First-principles data

4-layer stack of InSe in AbbA CaaC BccB CbbC stacking, stacking sequence read from the bottom up, capital letters denote anions / rev-vdW-DF2 with spin-orbit coupling (remark: not checked against measurements) / valence band maximum relative to the vacuum above (at 0.15 of the way from Γ to K): -5.607 eV / share of the valence band maximum on layer 1 from the bottom: 17 % / share of the valence band maximum on layer 2 from the bottom: 36 % / share of the valence band maximum on layer 3 from the bottom: 33 % / share of the valence band maximum on layer 4 from the bottom: 14 % / conduction band minimum relative to the vacuum above (at Γ): -5.017 eV
an antiparallel bilayer of HfSe2 in AbC AcB stacking, at -4% biaxial strain, sites lettered from the bottom, anions in capitals / optB86b-vdW (remark: not checked against measurements; rough, as the gap is nearly or fully closed) / valence band maximum relative to the vacuum above: -5.112 eV / conduction band minimum relative to the vacuum above: -5.259 eV
a stack of MoS2, WS2 and WS2 (bottom to top) in AbA CaC AcA stacking, sites lettered from the bottom, anions in capitals, strained to a common lattice / rev-vdW-DF2 (remark: not checked against measurements) / valence band maximum relative to the vacuum above: -5.445 eV / conduction band minimum relative to the vacuum above: -4.338 eV
R-type (AbA BcB) heterobilayer of MoSSe atop WSe2 (S-Mo-Se with S at the interface), sites labeled bottom to top, uppercase for anions and lowercase for cations, strained to the same lattice parameter / r²SCAN+rVV10 (remark: not checked against measurements) / valence band maximum relative to the vacuum above (at K): -4.750 eV / share of the valence band maximum on layer 1 from the bottom: 100 % / share of the valence band maximum on layer 2 from the bottom: 0.00 % / conduction band minimum relative to the vacuum above (at K): -4.002 eV / share of the conduction band minimum on layer 1 from the bottom: 0.00 % / share of the conduction band minimum on layer 2 from the bottom: 100 %
two-layer WSe2/WSSe heterostack (bottom to top: WSe2, then S-W-Se, on sites AbA CaC), sites labeled bottom to top, uppercase for anions and lowercase for cations, strained to the same lattice parameter / DFT (LDA) (remark: not checked against measurements) / valence band maximum relative to the vacuum above: -4.645 eV / conduction band minimum relative to the vacuum above: -3.628 eV
bilayer α-In2Se3 with AcBbA BcCaB stacking (tetrahedral sides facing each other), vertical pressure Pz = 1 GPa, site labels in bottom-up order, uppercase anions / r²SCAN+rVV10 (remark: not checked against measurements; a layer's own planes slip at some shifts, so it may keep its form only by symmetry) / valence band maximum relative to the vacuum above (at 0.30 of the way from Γ to M): -6.724 eV / share of the valence band maximum on layer 1 from the bottom: 19 % / share of the valence band maximum on layer 2 from the bottom: 81 % / conduction band minimum relative to the vacuum above (at Γ): -5.792 eV / share of the conduction band minimum on layer 1 from the bottom: 48 % / share of the conduction band minimum on layer 2 from the bottom: 52 %
a bilayer of WSSe (Se-W-S from the bottom) on MoSSe (S-Mo-Se from the bottom) in AbA CbC stacking, sites lettered from the bottom, anions in capitals, strained to a common lattice / rev-vdW-DF2 (remark: not checked against measurements) / valence band maximum relative to the vacuum above: -5.979 eV / conduction band minimum relative to the vacuum above: -4.600 eV
an SnS-type monolayer of GeSe, at +4% strain along the armchair axis with the other axis held, relaxed from a polar start / r²SCAN+rVV10 (remark: not checked against measurements) / valence band maximum relative to the vacuum above (at 0.76 of the way from Γ to X): -5.256 eV / conduction band minimum relative to the vacuum above (at 0.71 of the way from Γ to Y): -3.378 eV